First-principles data

Task: estimate the r2SCAN+rVV10 result for TlGdSe4 (P4/nbm).
Answer: density of states effective mass for electrons 1.1 m0, effective density of states for electrons at T = 300 K 2.9e+19 cm⁻³, ΔE to next CB (same spin) 0.11 eV, hole effective mass 0.51 m0, effective hole mass for density of states calculations 1.4 m0 and valence band effective density of states Nv at 300 K 4.1e+19 cm⁻³

Q: What does r2SCAN+rVV10 give for NH4CuPO4·H2O (P2_1/c)?
A: The H–O nearest-neighbor distance is 0.99 Å, the N–H nearest-neighbor distance is 1.03 Å, the P–O nearest-neighbor distance is 1.53 Å and the Cu–O nearest-neighbor distance is 1.92 Å.

Q: What does r2SCAN+rVV10 shifted to the HSE06 gap give for C6H6N4 (P2_1/c)?
A: The n∞ is 1.79, the high-frequency dielectric constant is 3.20, the n at 589 nm is 1.83, the long-wavelength Δn is 0.429, the Δn(589 nm) is 0.477 and the Abbe number Vd is 23.

Q: What does hybrid DFT (HSE06) give for Mg30ZnVO32 (P4/mmm)?
A: The calculated E_gap is 3.14 eV.

Q: What does r2SCAN+U+rVV10 give for KSrMoCl6 (P-31c)?
A: The saturation magnetisation μ_0M_s is 0.13 T.

Q: What does DFT (r2SCAN) give for NiRhPt2 (P4/mmm)?
A: The CIELAB lightness L* is 88, the CIELAB a* (+ red, − green) is 0.00, the CIE 1976 b* coordinate is 4 and the C* is 4.

Task: estimate the DFT (r2SCAN) result for Sr2PdCuGa4 (Amm2).
Answer: mean net atomic charge of Sr from Bader analysis 1.35 e, mean net atomic charge of Pd from Bader analysis -1.05 e, mean net atomic charge of Cu from Bader analysis -0.60 e and mean net atomic charge of Ga from Bader analysis -0.26 e

Q: What does r2SCAN+rVV10 give for PdAu2Bi2Sb2 (C2/m)?
A: The volume is 24.5 A^3/atom.